First-principles data

Compound & System & Method & Remark & Result \\
\hline
c-BN & V$_{N}$–V$_{B}$ complex, charge -1, spin 1/2, about Cs symmetry, nucleus: N with 4 B at 1.56 to 1.59 Å, 2.45 Å from the atom with the most spin, mean of 2 alike & r2SCAN on HSE06 geometries & in a test radical the isotropic part was over 25% off the all-electron value & a$_{iso}$(¹⁴N) 7.88 MHz; b(¹⁴N) in A∥ = a + 2b 2.45 MHz \\
Ge & point defect Au$_{Ge}$, net spin 0 μB at charge -1 and 1 μB at charge -2 & r²SCAN & the spin is unsure; one charge would lose its carrier to a band; such barriers missed their lab check, and real ones can be far lower & E$_{b}$,n (classical, CC diagram, q = -1 before capture) 0.05 eV; electron capture barrier from Marcus theory (initial charge state -1) 0.05 eV; Marcus barrier for hole capture in charge state -2 0.82 eV \\
H$_{3}$O⁺-mediated Ge–O bond hydrolysis in GeCl(OH)$_{2}$–OGeH$_{3}$ (GeO$_{2}$ cluster model) in aqueous solution & 3 further explicit waters, etchant at 1 mol/L, associative path & ωB97M-V/C-PCM//B3LYP-D4 & this method missed its lab check; the change with temperature is unreliable & decadic logarithm of the Eyring–Polanyi rate per bond in s⁻¹ at 80 °C with etchant at 1 mol dm⁻³ 2.3; decadic logarithm of the Eyring–Polanyi rate per bond in s⁻¹ at 160 °C with etchant at 1 mol dm⁻³ 2.3 \\
amorphous InGaZnO4 (cooled at 270 K/ps) & O atom (bonded to 1 In and 3 Zn at 2.05 to 2.11 Å), defect-free, quenched sample 7 & LAK on r2SCAN geometries & such values missed their lab check; a learned potential made the glass & ¹⁷O quadrupole coupling constant (C_Q) -3.70 MHz \\